Simulation summary

Within r2SCAN meta-GGA, the Sc-Ni-Pt compound ScNi2Pt [P4/mmm] is found to have a ρλ figure of merit along the worst transport axis of 15.1 ×10⁻¹⁶ Ω m² and a spin polarization P of the electric current of -12 %. Within r2SCAN+rVV10, ordered Cs0.5Rb2.5Bi [P3m1] is found to have a m_h (∥ ab) of 2.4 mₑ and a hole effective mass along [001] of 3.2 mₑ. BaCaPd4 [F-43m] was studied in r2SCAN meta-GGA, where its interband part of Im ε(ω) at a photon energy of 0.5 eV equals 27, its interband part of Im ε(ω) at a photon energy of 0.75 eV equals 22, its interband part of Im ε(ω) at a photon energy of 1 eV equals 24, its interband part of Im ε(ω) at a photon energy of 1.25 eV equals 23, its interband part of Im ε(ω) at a photon energy of 1.5 eV equals 31 and its interband part of Im ε(ω) at a photon energy of 2 eV equals 27. Within r2SCAN meta-GGA, ordered SrCu2Sn0.5Ge1.5 [P-4m2] is found to have a spectral reflectance R(λ) at 450 nm of 29 %, a spectral reflectance R(λ) at 550 nm of 47 %, a spectral reflectance R(λ) at 633 nm of 63 % and a spectral reflectance R(λ) at 650 nm of 65 %. Within r2SCAN meta-GGA, hafnium nickel antimonide (Hf3NiSb7) [Pnma] is found to have a n(Hf 5d) per atom summed over filled states of 3.2, a centroid of the occupied Hf 5d PDOS (E_F = 0) of -2.64 eV, a n(Ni 3d) per atom summed over filled states of 8.9, a centroid of the occupied Ni 3d PDOS (E_F = 0) of -2.25 eV, a n(Sb 5s) per atom summed over filled states of 1.6 and a centroid of the occupied Sb 5s PDOS (E_F = 0) of -9.61 eV. Within r2SCAN meta-GGA, Ag3BS4 [Pmn21] is found to have a real part of the dielectric constant at a wavelength of 633 nm of -0.47 and an imaginary permittivity ε″ at 633 nm of 2.4. Within r2SCAN meta-GGA, lanthanum nickel germanide (La2Ni3Ge5) [Ibam] is found to have a La 5d projected DOS at the Fermi level (states/eV per La atom) of 0.28, a La 4f projected DOS at the Fermi level (states/eV per La atom) of 0.088, a Ni 3d projected DOS at the Fermi level (states/eV per Ni atom) of 0.45, a Ge 4s projected DOS at the Fermi level (states/eV per Ge atom) of 0.041 and a Ge 4p projected DOS at the Fermi level (states/eV per Ge atom) of 0.21. Rb2SbOF5 [I4mm] was studied in r2SCAN shifted to the HSE06 gap, where its n(0) equals 1.47, its high-frequency dielectric constant equals 2.15, its refractive index n (λ = 589 nm) equals 1.48, its birefringence in the long-wavelength limit equals 0.038, its birefringence Δn at 589 nm equals 0.041 and its V-number equals 66. Within r2SCAN meta-GGA, the Nb-Mn-Pd compound NbMnPd2 [P4/mmm] is found to have a mean Bader basin volume V_Bader of Nb of 14.1 Å3, a mean Bader basin volume V_Bader of Mn of 11.9 Å3 and a mean Bader basin volume V_Bader of Pd of 17.4 Å3. Within r2SCAN meta-GGA, BaPd2Al2 [I4/mmm] is found to have an ω_p of 5.25 eV, a v_F,rms of 7.10 ×10⁵ m/s, a ρ_0 × λ of 13.0 ×10⁻¹⁶ Ω m², a smallest intraband plasma frequency of 3.49 eV, a largest principal value of ω_p of 5.94 eV and a figure of merit ρλ along the optimal transport axis of 10.3 ×10⁻¹⁶ Ω m². Within r2SCAN+rVV10, copper plutonium bromide (CuPuBr5) [C2/c] is found to have a first-neighbor distance r(Cu–Br) of 2.39 Å and a first-neighbor distance r(Pu–Br) of 2.75 Å. strontium yttrium uranium sulfide (Sr2YUS6) [P21/c] was studied in HSE06 hybrid DFT, where its calculated direct gap E_g^dir equals 2.65 eV.